DFT results

At the r2SCAN+rVV10 level, a surface Mo atom (bonded to H and 10 Mo; level with the adsorbate-free surface's top heavy atom; one of 2 alike) beside reacted H2O (split into OH (on Mo) and H (on Mo)) on clean Mo(110) (adsorbed at an areal density of 0.89/nm²) (remark: other products may be lower) shows a Mo–H bond length of 2.07 Å, a min. Mo-Mo bond distance of 2.63 Å and a largest bonded Mo–Mo distance of 3.17 Å.